In-Ga-Zn oxide (amorphous, 1:1:4 metal atomic ratio), Zn atom (neighbours O at 1.97, 2.00 and 2.00 Å; H at 1.67 Å; nearest metal Zn at 3.02 Å; 1.67 Å from the defect) at an O vacancy holding two H (charge 0; as two H on metals; the missing O was bonded to 2 In and 2 Zn; nearest metals In at 2.0 Å, Zn at 2.1 Å, Zn at 2.2 Å, In at 2.9 Å and Ga at 3.1 Å) by DFT (r2SCAN) (remark: such values missed their lab check; a learned potential made the glass) => quadrupole coupling C_Q of ⁶⁷Zn 16.2 MHz, field-gradient asymmetry η 0.87
In-Ga-Zn oxide (amorphous, 1:1:2 metal atomic ratio), Zn atom (neighbours O at 1.92, 2.00 and 2.05 Å; H at 1.69 Å; nearest metal Zn at 3.03 Å; 1.69 Å from the defect) at an O vacancy holding one H (charge +1; as H on metal; the missing O was bonded to 1 Ga and 3 Zn; nearest metals Zn at 1.8 Å, Zn at 1.8 Å, Zn at 2.2 Å, Ga at 2.7 Å and Zn at 3.3 Å) by DFT (r2SCAN) (remark: such values missed their lab check; a learned potential made the glass; the sign means little, as η is near 1) => quadrupole coupling C_Q of ⁶⁷Zn 12.8 MHz, field-gradient asymmetry η 0.98
In-Ga-Zn oxide (amorphous, 1:3:6 metal atomic ratio), Zn atom (bonded to 4 O; 2.62 Å from the defect) at interstitial H (charge -1; as a hydroxyl; nearest metals Zn at 2.5 Å, Zn at 2.6 Å, In at 2.7 Å, In at 2.8 Å and In at 3.1 Å) by LAK on r2SCAN geometries (remark: such values missed their lab check; a learned potential made the glass; metals trap two of the electrons, and in HSE06 such forms are almost never as stable as charge +1) => quadrupole coupling C_Q of ⁶⁷Zn -13.7 MHz
a-In-Zn-O (cation ratio In:Zn = 1:5), Zn atom (bonded to 4 O; 3.49 Å from the defect) at interstitial H (charge -1; as H on metal; nearest metals Zn at 1.7 Å, Zn at 1.7 Å, Zn at 2.1 Å, Zn at 2.6 Å and In at 3.1 Å) by LAK on r2SCAN geometries (remark: such values missed their lab check; a learned potential made the glass; usually not the lowest form at this charge) => quadrupole coupling C_Q of ⁶⁷Zn 12.4 MHz
a-Ga-Zn-O (cation ratio Ga:Zn = 2:1), Zn atom (bonded to 4 O; 3.82 Å from the defect) at an O vacancy with one H 2.3 Å away (charge -1; as H on metal; the missing O was bonded to 2 Ga and 1 Zn; the metals nearest to the vacant site are Zn at 1.2 Å, Ga at 1.7 Å, Ga at 2.5 Å, Ga at 3.0 Å and Ga at 3.1 Å) by LAK on r2SCAN geometries (remark: such values missed their lab check; a learned potential made the glass; metals trap two of the electrons) => quadrupole coupling C_Q of ⁶⁷Zn 17.5 MHz
In-Ga-Zn oxide (amorphous, 5:1:6 metal atomic ratio), Zn atom (bonded to 4 O; 3.03 Å from the defect) at an O vacancy holding one H (charge -1; as H on metal; the missing O was bonded to 2 In and 2 Zn; nearest metals Zn at 1.8 Å, In at 1.9 Å, In at 1.9 Å, Zn at 2.5 Å and Zn at 3.1 Å) by HSE06 on r2SCAN geometries (remark: such values missed their lab check; a learned potential made the glass; the structure isn't a minimum in HSE06; metals trap two of the electrons, and in HSE06 such forms are almost never as stable as charge +1) => quadrupole coupling C_Q of ⁶⁷Zn -21.3 MHz
a-Ga-Zn-O (cation ratio Ga:Zn = 1:2), Zn atom (bonded to 4 O; 3.03 Å from the defect) at interstitial H (charge -1; as a hydroxyl; nearest metals Ga at 2.3 Å, Zn at 2.4 Å, Zn at 2.6 Å, Zn at 2.7 Å and Zn at 3.0 Å) by HSE06 on r2SCAN geometries (remark: such values missed their lab check; a learned potential made the glass; metals trap two of the electrons, and in HSE06 such forms are almost never as stable as charge +1; includes a lasting rearrangement of the glass) => quadrupole coupling C_Q of ⁶⁷Zn -16.7 MHz
amorphous Ga-Zn oxide (Ga:Zn = 5:1), Zn atom (bonded to 4 O; 3.67 Å from the defect) at interstitial H (charge -1; as H on metal; nearest metals Ga at 1.7 Å, Ga at 1.8 Å, Ga at 2.8 Å, Ga at 3.0 Å and Ga at 3.6 Å) by HSE06 on r2SCAN geometries (remark: such values missed their lab check; a learned potential made the glass; usually not the lowest form at this charge; includes a lasting rearrangement of the glass) => quadrupole coupling C_Q of ⁶⁷Zn -13.5 MHz
a-Ga-Zn-O (cation ratio Ga:Zn = 1:1), Zn atom (bonded to 4 O; 2.79 Å from the defect) at interstitial H (charge -1; as a hydroxyl; nearest metals Ga at 2.5 Å, Zn at 2.6 Å, Zn at 2.8 Å, Zn at 2.8 Å and Ga at 3.1 Å) by DFT (r2SCAN) (remark: such values missed their lab check; a learned potential made the glass; metals trap two of the electrons; includes a lasting rearrangement of the glass) => quadrupole coupling C_Q of ⁶⁷Zn -22.1 MHz, field-gradient asymmetry η 0.83
a-Ga-Zn-O (cation ratio Ga:Zn = 1:5), Zn atom (with a share of the trapped electrons; neighbours O at 1.94, 2.04 and 2.08 Å; nearest metal Zn at 2.40 Å; 4.01 Å from the defect) at interstitial H (charge -1; as a hydroxyl; nearest metals Zn at 2.3 Å, Zn at 2.3 Å, Ga at 2.4 Å, Zn at 2.4 Å and Zn at 2.6 Å) by LAK on r2SCAN geometries (remark: such values missed their lab check; a learned potential made the glass; it may ionize in a larger cell; metals trap two of the electrons, and in HSE06 such forms are almost never as stable as charge +1) => quadrupole coupling C_Q of ⁶⁷Zn -17.1 MHz, field-gradient asymmetry η 0.45
a-In-Zn-O (cation ratio In:Zn = 1:2), Zn atom (bonded to 4 O at 1.96 to 2.04 Å), defect-free, quenched sample 6 by LAK on r2SCAN geometries (remark: such values missed their lab check; a learned potential made the glass) => quadrupole coupling C_Q of ⁶⁷Zn -6.7 MHz
In-Ga-Zn oxide (amorphous, 2:1:3 metal atomic ratio), Zn atom (bonded to 4 O and 1 H; to 4 O without the defect; 1.97 Å from the defect) at an O vacancy with one H 2.2 Å away (charge -1; as H on metal; the missing O was bonded to 1 Ga and 2 Zn; the metals nearest to the vacant site are In at 1.6 Å, In at 1.8 Å, Ga at 2.5 Å, Zn at 2.6 Å and Zn at 3.2 Å) by HSE06 on r2SCAN geometries (remark: such values missed their lab check; a learned potential made the glass; the structure isn't a minimum in HSE06; metals trap two of the electrons, and in HSE06 such forms are almost never as stable as charge +1; includes a lasting rearrangement of the glass) => quadrupole coupling C_Q of ⁶⁷Zn 14.2 MHz
In-Ga-Zn oxide (amorphous, 2:1:2 metal atomic ratio), Zn atom (bonded to 4 O at 1.95 to 2.07 Å), defect-free, quenched sample 6 by r2SCAN with semicore states (remark: such values missed their lab check; a learned potential made the glass) => quadrupole coupling C_Q of ⁶⁷Zn 14.1 MHz
In-Ga-Zn oxide (amorphous, 3:1:2 metal atomic ratio), Zn atom (bonded to 4 O; 1.83 Å from the defect) at an O vacancy (charge +2; the missing O was bonded to 1 In, 1 Ga and 1 Zn; nearest metals Zn at 1.8 Å, Ga at 2.0 Å, In at 2.6 Å, In at 3.3 Å and In at 3.4 Å) by LAK on r2SCAN geometries (remark: such values missed their lab check; a learned potential made the glass; the structure isn't a minimum in HSE06) => quadrupole coupling C_Q of ⁶⁷Zn 14.3 MHz
InGaZnO4 in a low-density amorphous state at 5.53 g/cm³, Zn atom (bonded to 4 O; 3.99 Å from the defect) at two interstitial H from a split H2 (charge 0; as one H on metal and a hydroxyl; the metals nearest to either H are Zn at 1.6 Å, Ga at 2.4 Å, Zn at 2.5 Å, Ga at 2.6 Å and Zn at 2.7 Å) by DFT (r2SCAN) (remark: such values missed their lab check; a learned potential made the glass) => quadrupole coupling C_Q of ⁶⁷Zn -20.9 MHz, field-gradient asymmetry η 0.89
a-In-Zn-O (cation ratio In:Zn = 1:3), Zn atom (bonded to 4 O at 1.92 to 2.00 Å) (the lower in coupling of 2 such), defect-free, quenched sample 7 by LAK on r2SCAN geometries (remark: such values missed their lab check; a learned potential made the glass) => quadrupole coupling C_Q of ⁶⁷Zn 16.9 MHz